Simulation summary

crystal & case & theory & remark & result \\
\hline
isolated slab with 8 metal-atom layers built from bulk ferroelectric Pca21 HfO$_2$ in the (011) orientation & polar axis: c, cell: 1x2 (74 Å²), adsorbates: OH⁻ (positive face) and H⁺ (negative face), pairs per cell: 3 & r2SCAN+rVV10 & not checked against measurements; it may have no barrier to the lower form; only metastable & mean cation Bader charge in cation layer 7 (counted from the polarization's positive face) 2.66 e; mean cation Bader charge in cation layer 8 (counted from the polarization's positive face) 2.60 e \\
a free-standing (011) film of 8 cation layers cut from monoclinic (P21/c) Hf0.5Zr0.5O2 & Hf and Zr in alternate planes, at -1.5% biaxial strain, bare & r2SCAN+rVV10 & not checked against measurements & mean cation Bader charge in cation layer 7 (counted from the face with the higher vacuum level) 2.63 e; mean cation Bader charge in cation layer 8 (counted from the face with the higher vacuum level) 2.58 e \\